1. Sr2Rh4Ga3Sn [P-4m2, tetragonal]: r2SCAN strontium 4d density of states at the Fermi energy per eV per strontium atom 0.34, rhodium 4d density of states at the Fermi energy per eV per rhodium atom 0.47, gallium 4s density of states at the Fermi energy per eV per gallium atom 0.065, gallium 4p density of states at the Fermi energy per eV per gallium atom 0.45, tin 5s density of states at the Fermi energy per eV per tin atom 0.066, tin 5p density of states at the Fermi energy per eV per tin atom 0.47
2. Mg2Au2Bi [P4/mbm, tetragonal]: r2SCAN gold 5d density of states at the Fermi energy per eV per gold atom 0.046, bismuth 6s density of states at the Fermi energy per eV per bismuth atom 0.033, bismuth 6p density of states at the Fermi energy per eV per bismuth atom 0.48
3. Mg5In6 [P-1]: r2SCAN indium 5s density of states at the Fermi energy per eV per indium atom 0.097, indium 5p density of states at the Fermi energy per eV per indium atom 0.46
4. ZrFe2CP [Cmcm, orthorhombic]: r2SCAN zirconium 4d density of states at the Fermi energy per eV per zirconium atom 0.50, iron 3d density of states at the Fermi energy per eV per iron atom 0.92, carbon 2p density of states at the Fermi energy per eV per carbon atom 0.12, phosphorus 3p density of states at the Fermi energy per eV per phosphorus atom 0.070
5. Fe19Ge12 [C2, monoclinic]: r2SCAN iron 3d density of states at the Fermi energy per eV per iron atom 0.61, germanium 4s density of states at the Fermi energy per eV per germanium atom 0.051, germanium 4p density of states at the Fermi energy per eV per germanium atom 0.23
6. Sc3Ni2Ga9 [Immm, orthorhombic]: r2SCAN scandium 3d density of states at the Fermi energy per eV per scandium atom 0.73, nickel 3d density of states at the Fermi energy per eV per nickel atom 0.35, gallium 4s density of states at the Fermi energy per eV per gallium atom 0.033, gallium 4p density of states at the Fermi energy per eV per gallium atom 0.15
7. ScTl [P4/mmm]: r2SCAN scandium 3d density of states at the Fermi energy per eV per scandium atom 0.88, thallium 6s density of states at the Fermi energy per eV per thallium atom 0.031, thallium 6p density of states at the Fermi energy per eV per thallium atom 0.21
8. Ni4Ir3 [I4/mmm, tetragonal]: r2SCAN nickel 3d density of states at the Fermi energy per eV per nickel atom 1.17, iridium 5d density of states at the Fermi energy per eV per iridium atom 0.86
9. Pa2GeAs3 [P-4m2]: r2SCAN protactinium 6d density of states at the Fermi energy per eV per protactinium atom 0.21, protactinium 5f density of states at the Fermi energy per eV per protactinium atom 1.02, germanium 4s density of states at the Fermi energy per eV per germanium atom 0.016, germanium 4p density of states at the Fermi energy per eV per germanium atom 0.35, arsenic 4s density of states at the Fermi energy per eV per arsenic atom 0.011, arsenic 4p density of states at the Fermi energy per eV per arsenic atom 0.095
10. YNi3Si3 [I4/mmm, tetragonal]: r2SCAN yttrium 4d density of states at the Fermi energy per eV per yttrium atom 0.42, nickel 3d density of states at the Fermi energy per eV per nickel atom 0.36, silicon 3p density of states at the Fermi energy per eV per silicon atom 0.24
11. Y4CuTe [Pnma, orthorhombic]: r2SCAN yttrium 4d density of states at the Fermi energy per eV per yttrium atom 0.86, copper 3d density of states at the Fermi energy per eV per copper atom 0.075, tellurium 5s density of states at the Fermi energy per eV per tellurium atom 0.010, tellurium 5p density of states at the Fermi energy per eV per tellurium atom 0.053
12. Sr2MgSn6 [P-3m1]: r2SCAN strontium 4d density of states at the Fermi energy per eV per strontium atom 0.26, tin 5s density of states at the Fermi energy per eV per tin atom 0.065, tin 5p density of states at the Fermi energy per eV per tin atom 0.41
13. La2ScAg3Sn4 [P-4m2, tetragonal]: r2SCAN lanthanum 5d density of states at the Fermi energy per eV per lanthanum atom 0.42, lanthanum 4f density of states at the Fermi energy per eV per lanthanum atom 0.050, scandium 3d density of states at the Fermi energy per eV per scandium atom 0.46, silver 4d density of states at the Fermi energy per eV per silver atom 0.031, tin 5s density of states at the Fermi energy per eV per tin atom 0.029, tin 5p density of states at the Fermi energy per eV per tin atom 0.12
14. ordered Hf0.25Ti0.75Fe [P4/mmm, tetragonal]: r2SCAN hafnium 5d density of states at the Fermi energy per eV per hafnium atom 0.11, titanium 3d density of states at the Fermi energy per eV per titanium atom 0.16, iron 3d density of states at the Fermi energy per eV per iron atom 0.13
15. fluorite-type AuGa2: r2SCAN gold 5d density of states at the Fermi energy per eV per gold atom 0.073, gallium 4s density of states at the Fermi energy per eV per gallium atom 0.074, gallium 4p density of states at the Fermi energy per eV per gallium atom 0.28
16. CuAu8In2 [Immm, orthorhombic]: r2SCAN copper 3d density of states at the Fermi energy per eV per copper atom 0.10, gold 5d density of states at the Fermi energy per eV per gold atom 0.099, indium 5s density of states at the Fermi energy per eV per indium atom 0.14, indium 5p density of states at the Fermi energy per eV per indium atom 0.40